{"formula": "In2PbGeI2", "case": "sheet", "xc": "PBE", "ΔH_f [eV/atom]": -0.22}
{"formula": "MoNbSe4", "sg": "P-6m2, no. 187", "xc": "PBE", "remark": "doubtful: it includes the strain energy of another functional's geometry", "ΔH_f [eV/atom]": -0.72}
{"formula": "Cd2GeO8Zn5", "sg": "P3m1, no. 156", "xc": "PBEsol", "ΔH_f [eV/atom]": -1.21}
{"formula": "Li2TaNbSe6", "sg": "R3", "xc": "PBE", "ΔH_f [eV/atom]": -0.76}
{"formula": "AsNb3P2", "sg": "Cm, no. 8", "case": "Cm order with 42% unlike pairs", "xc": "PET-MAD-S 1.6 (machine-learned potential)", "ΔH_f [eV/atom]": -1.00}
{"formula": "Ba3O9TaTi2", "sg": "P4/mmm, no. 123", "xc": "r2SCAN", "ΔH_f [eV/atom]": -3.40}
{"formula": "As2MgPt", "sg": "R3m, no. 160", "xc": "LDA", "ΔH_f [eV/atom]": -0.05}
{"formula": "Nb3Se4", "case": "isolated sheet", "xc": "PBE", "ΔH_f [eV/atom]": -0.54}
{"formula": "AgF2 (silver difluoride)", "case": "isolated sheet", "xc": "PBEsol", "ΔH_f [eV/atom]": -1.04}
{"formula": "BaCrSb2", "sg": "I4/mmm", "xc": "MACE-MPA-0 (machine-learned potential)", "ΔH_f [eV/atom]": -0.36}
{"formula": "La3Sn7", "sg": "Cmmm, no. 65", "xc": "PBEsol", "ΔH_f [eV/atom]": -0.71}
{"formula": "InBi", "sg": "R-3m", "xc": "vdW-DF2", "ΔH_f [eV/atom]": 0.10}
{"formula": "Sm2V12AlSi11", "sg": "P-6m2", "xc": "PBE", "ΔH_f [eV/atom]": -0.45}
{"formula": "ordered PbS0.25Se0.75", "sg": "Pmm2, no. 25", "case": "started as Pmm2", "xc": "MS2", "remark": "doubtful: it includes the strain energy of another functional's geometry", "ΔH_f [eV/atom]": -0.51}
{"formula": "ordered Al0.5Ga0.5Bi", "sg": "P4/mmm, no. 123", "xc": "PET-OMAD-S (machine-learned potential)", "ΔH_f [eV/atom]": 0.16}
{"formula": "Ge2O8PbSi", "sg": "P2, no. 3", "xc": "PBE", "ΔH_f [eV/atom]": -1.57}
{"formula": "ordered Si2.5Ge0.5P4", "sg": "Cc, no. 9", "xc": "r2SCAN", "ΔH_f [eV/atom]": -0.01}
{"formula": "cubic perovskite caesium calcium chloride", "sg": "Pm-3m, no. 221", "xc": "PBE", "ΔH_f [eV/atom]": -2.33}
{"formula": "S5Se5Sn3Zr2", "sg": "P3m1, no. 156", "xc": "RPBE", "remark": "doubtful: it includes the strain energy of another functional's geometry", "ΔH_f [eV/atom]": -0.73}
{"formula": "CaHfS3", "sg": "P3m1", "xc": "PET-MAD-S 1.6 (machine-learned potential)", "remark": "doubtful: it relaxed to a cell whose proportions differ from the given one's by over 8%", "ΔH_f [eV/atom]": -1.82}
{"formula": "ordered Hf0.5Zr0.25Ti0.25Si", "sg": "Pmm2, no. 25", "xc": "r2SCAN", "ΔH_f [eV/atom]": -0.49}
{"formula": "GeNiPtSi", "sg": "P2_1, no. 4", "xc": "r2SCAN", "remark": "doubtful: it includes the strain energy of another functional's geometry", "ΔH_f [eV/atom]": -0.25}
{"formula": "ordered In0.5Ga0.5P0.25Sb0.25As0.5", "sg": "C2, no. 5", "xc": "PBEsol+D3(BJ)", "remark": "doubtful: it includes the strain energy of another functional's geometry", "ΔH_f [eV/atom]": -0.13}
{"formula": "Ga3Zn", "sg": "Pm-3m, no. 221", "xc": "r2SCAN", "remark": "doubtful: it includes the strain energy of another functional's geometry", "ΔH_f [eV/atom]": 0.13}